DFT results

Task: estimate the GGA-PBEsol result for Au3RbS2 (P-3m1).
Answer: ΘD (elastic) 96.77 K

Q: What does DFT-LDA give for In6TiHfSc4 (I4/mmm) (+2.25% biaxial strain in the (001) plane)?
A: The magnetic moment is 0.00 μ_B/atom.

Q: What does HSE06 hybrid DFT give for BiSb5WO12 (P1)?
A: The calculated band gap is 3.49 eV.

Task: estimate the MVS result for NbAgSe3 (Cmcm).
Answer: calculated band gap 0.00 eV

Q: What does TASK give for CsCl-type RuSi (Pm-3m) (-3.6% uniaxial strain along [111])?
A: The DOS near EF (about ±0.2 eV) is 0.067 states/eV per atom.

Q: What does PET-OMAD-S (machine-learned potential) give for ordered InSb0.5P0.5 (P-4m2)?
A: The mixing enthalpy with respect to F-43m InP and F-43m InSb is 42.94 meV/atom.

Task: estimate the GGA-PBEsol result for Zn2Pt4HfY (P-6m2).
Answer: minimum optical phonon frequency ω_min at the Γ point (imaginary modes negative) 59.05 cm⁻¹, ρab (phonon-limited, 300 K) 17.55 micro-ohm cm, phonon-induced electrical resistivity in the c direction at 300 K 24.56 micro-ohm cm, electron-phonon coupling strength λ 0.287 and electron mean free path at 300 K 8.689 nm

Task: estimate the GGA-PBEsol result for In3Mg2 (R-3m).
Answer: ΔEf -0.08 eV atom⁻¹

Task: estimate the MACE-MPA-0 (machine-learned potential) result for LaSbO4 (I41/a).
Answer: ΔEf -2.50 eV atom⁻¹

Task: estimate the r2SCAN-L result for CuAuBa2P2 (P-6m2).
Answer: cell volume per atom 24.8 A^3/atom

Task: estimate the r2SCAN meta-GGA result for Co4Ti3Al (Im-3m).
Answer: magnetic moment 0.36 μ_B/atom

Task: estimate the AK13 result for GaAlIn2O6 (Cm).
Answer: electron band mass 0.37 m_e

Task: estimate the SevenNet-0 (machine-learned potential) result for Ni5Mo (Cmmm).
Answer: ΔEf -0.12 eV atom⁻¹

Q: What does r2SCAN meta-GGA give for Al3Ga2Hf (P-4m2) (remark: without LO-TO splitting)?
A: The ω_max(Γ) is 322 cm⁻¹.

Task: estimate the HSE06 hybrid DFT result for WMoTi4C4 (Pm).
Answer: cell volume per atom 11.4 A^3/atom

Task: estimate the r2SCAN+D3(BJ)-ATM result for Sr4B2O6BrCl (P3m1).
Answer: εs 8.4

Task: estimate the r2SCAN meta-GGA result for La3Te2S (P-3m1) (at 6 GPa).
Answer: ρab (phonon-limited, 300 K) 36.59 micro-ohm cm, phonon-induced electrical resistivity in the c direction at 300 K 28.89 micro-ohm cm, electron-phonon coupling strength λ 0.400 and electron mean free path at 300 K 5.417 nm

Task: estimate the vdW-DF result for Ga2CuLiSe4 (I-4).
Answer: directionally averaged hole effective mass (harmonic mean) 0.401 m_e, modulus of rigidity (Hill average) 18.29 GPa, VRH-averaged elastic modulus E 47.25 GPa, c11 53.09 GPa and c12 29.17 GPa

Task: estimate the SevenNet-0 (machine-learned potential) result for AlGaPd (F-43m).
Answer: minimum optical phonon frequency ω_min at the Γ point (imaginary modes negative) 158.8 cm⁻¹

Q: What does r2SCAN meta-GGA give for BaRu2AsP (I4mm)?
A: The ΔEf is -0.95 eV atom⁻¹.

Q: What does MACE-MPA-0 (machine-learned potential) give for ordered Mo0.25W0.75O3 (P4) (remark: doubtful: the cell and its end members may not have kept one structure)?
A: The mixing enthalpy with respect to P4/ncc WO3 and P4/ncc MoO3 is 4.443 meV/atom.

Q: What does GGA-PBEsol give for HfZrMn4 (F-43m)?
A: The minimum optical phonon frequency ω_min at the Γ point (imaginary modes negative) is 132.9 cm⁻¹.

Task: estimate the GGA-PBEsol result for AuTa3 (Pm-3n) (on the lattice of Hf3Au).
Answer: minimum optical phonon frequency ω_min at the Γ point (imaginary modes negative) 56.06 cm⁻¹

Q: What does revTPSS give for FeW3 (R-3m)?
A: The calculated band gap is 0.00 eV.

Task: estimate the r2SCAN+rVV10 result for AlNi2Y (P4/mmm) (on the lattice of ScNi2Al).
Answer: DOS near EF (about ±0.2 eV) 0.541 states/eV per atom and average Fermi velocity 5.180 10⁵ m/s

Task: estimate the MS2 result for HfGe (Fm-3m).
Answer: DOS near EF (about ±0.2 eV) 0.268 states/eV per atom and average Fermi velocity 4.876 10⁵ m/s

Q: What does GGA-PBEsol give for Ag3Ge (Pm-3m)?
A: The bulk elastic modulus is 109 GPa.

Task: estimate the rev-vdW-DF2 result for AlAu2Y2 (Cmmm).
Answer: cell volume per atom 22.2 A^3/atom

Q: What does GGA-PBEsol give for ceria (CeO2) (Fm-3m)?
A: The minimum optical phonon frequency ω_min at the Γ point (imaginary modes negative) is 278.8 cm⁻¹, the direction-averaged lattice contribution to the thermal conductivity at 300 K is 15.45 W/m·K and the average κL at 300 K (isotopically pure) is 15.48 W/m·K.
Experiment gives it a thermal conductivity of 11.7 W/(m K) (320 K).

Q: What does PET-OMat-S (machine-learned potential) give for SrPb5Te6 (C2/m)?
A: The bulk elastic modulus is 38 GPa.

Task: estimate the OFR2 result for Al4P3As (R3m).
Answer: cell volume per atom 20.9 A^3/atom

Q: What does GGA-PBEsol give for Ti2V2C3 (I4/mmm)?
A: The bulk elastic modulus is 249 GPa.